a-HfO2 with OH coverage of 6.7 nm⁻², Br atom (bonded to Si, and to Hf of the surface) of intact adsorbed SiBr4, coverage 0.84 per nm² / HSE06 ΔSCF on r²SCAN+rVV10 geometries (remark: not checked against measurements; one small patch, and a learned potential made the glass; at best metastable, as a reacted form is lower) / Br 3d5/2 core-level shift (CLS) from the line of Br bound to Si in gas-phase SiBr4 -3.34 eV
clean NiSi(010) (Pnma setting, b the shortest axis), Br atom (bonded to Si of the surface) of reacted TiBr4 (split into Br3Ti (on Ni and Si) and Br (on Si)), coverage 0.89 per nm² / r²SCAN ΔSCF on r²SCAN+rVV10 geometries (remark: not checked against measurements; the thin slab distorts; the surface is metastable, as it has a lower form; other products may be lower) / Br 3d5/2 binding energy shift relative to Br bonded to Ti in gas-phase TiBr4 (work function of the adsorbate-free surface added) -2.47 eV / Br 3d5/2 BE shift, initial-state part (adsorbate-free surface WF added, reference: Br bonded to Ti in gas-phase TiBr4) -0.48 eV / Br 3d5/2 BE shift due to final-state effects, referenced to Br bound to Ti in TiBr4 vapor (WF of the adsorbate-free surface added to the BE) -1.99 eV
Y2O3(111) (bixbyite, clean surface), Br atom (bonded to 3 Y of the surface) of reacted HBr (split into Br (on Y) and H (on O)), coverage 0.52 per nm² / HSE06 ΔSCF on r²SCAN+rVV10 geometries (remark: not checked against measurements; other products may be lower) / Br 3d5/2 core-level shift (CLS) from the line of Br bound to H in gas-phase HBr -3.62 eV
a-Si3N4 whose surface holds 4.3 F and 4.3 NH per nm², Br atom (no bond to the surface; accepting 2 H bonds from N) of reacted HBr (split into Br (with no bond to the surface) and H (on N)), coverage 0.86 per nm² / r²SCAN ΔSCF on r²SCAN+rVV10 geometries (remark: not checked against measurements; one small patch, and a learned potential made the glass; the surface is metastable, as it has a lower form; other products may be lower) / Br 3d5/2 core-level shift (CLS) from the line of Br bound to H in gas-phase HBr -5.37 eV / Br 3d5/2 binding-energy shift excluding final-state relaxation, relative to Br bound to H in gaseous HBr -3.24 eV / screening contribution to the Br 3d5/2 binding energy shift with respect to Br bound to H in gaseous HBr -2.13 eV